- SrSn2NiF8 (space group P2/m), on the lattice of SrCo2NiF8: DFT-r2SCAN mean electron mass 0.76 electron masses
- monoclinic C₂₂H₁₂S₂ (space group P2₁), pressure: 6 GPa: rMS-RPBEl mean electron mass 1.46 electron masses
- monoclinic GaAl₄B₃P₈ (space group Cm): DFT-PBEsol mean electron mass 0.36 electron masses
- NiCo2HfO6 (space group R3), +1.6% biaxial strain in the (0001) plane: DFT-PBEsol mean electron mass 2.42 electron masses
- Sc2SbPO6 (space group R3m): DFT-HSE06 mean electron mass 1.01 electron masses
- trigonal Cd₃Zn₃S₂Se₄ (space group P3m1): mBJ mean electron mass 0.21 electron masses
- orthorhombic GeH₃Cl (space group Cmc2₁), pressure: 4 GPa: MGGAC (remark: doubtful) mean electron mass 0.56 electron masses
- trigonal In₂AlP₂As (space group P3m1), under biaxial strain of -0.8% in the (0001) plane: DFT-r2SCAN mean electron mass 0.10 electron masses